Q: What does PBE+SOC give for monoclinic Sn3Pb3S3TeSe2 (space group Cm) (remark: doubtful: it includes the strain energy of another functional's geometry)?
A: The alloy formation enthalpy from the R3m parent compounds PbSnSSe and PbSnSTe is 6.256 meV atom⁻¹.